Formula & Space group & System & Theory & Remark & Quadrupole coupling eQVzz/h of ⁹¹Zr [MHz] & Net spin on the atom (in its Voronoi cell) [electrons] \\
\hline
monoclinic ZrO$_{2}$ & - & Ti-O pair (Ti$_{Zr}$–O$_{i}$), charge -1, spin 1/2, about C1 symmetry, nucleus: Zr with 8 O at 2.07 to 2.36 Å, 2.2 Å from the atom with the most spin & r2SCAN on HSE06 geometries & this charge is never the stable one & 17.7 & -0.013 \\
ordered Hf$_{0.5}$Zr$_{0.5}$O$_{2}$ & Pc & Al-Y pair (Al$_{Zr}$–Y$_{Zr}$), polar orthorhombic phase, Hf and Zr in alternate (001) planes, charge -1, spin 1/2, about C1 symmetry, nucleus: Zr with 7 O at 2.06 to 2.25 Å, 3.6 Å from the atom with the most spin & r2SCAN on HSE06 geometries & this charge is never the stable one & -16.2 & -0.001 \\